Formula; Symmetry; System; Method; Result
FeCaC; P4/nmm; -; r²SCAN+rVV10; "exfoliation energy 81.1 meV/Å²; exfoliation energy 161 meV/atom; layer states at Fermi level 0.43 per eV per atom; layer work function 3.46 eV; layer net moment 0.44 μB per formula unit"
AlGa7As8; F-43m; Mg_{Ga}, site 24g at 0.0 0.25 0.25; hybrid DFT (HSE06); "transition level above valence band (0/-1) 0.04 eV; transition level below conduction band (0/-1) 1.43 eV"